Calculated properties

| Compound | Symmetry | Method | Volume [Å³/atom] |
|---|---|---|---|
| Cu4RbBr5 | F-43m, #216 | HSEsol | 27 |
| Os2TiZnSr4O12 | P-1, #2 | r²SCAN+U | 12 |